First-principles data

Within LDA, selenium replacing sulfur (SeS) (site 2 of 5) in a sheet of ordered Hf0.4Zr0.6S2 (1 in 20) (remark: doubtful: it includes the strain energy of another functional's geometry) is found to have a substitution energy of 0.55 eV.

Within SevenNet-0 (machine-learned potential), the (11-20) surface of HfWC [P3m1] (4.6 Å film) is found to have an E_surf of 2.69 J/m².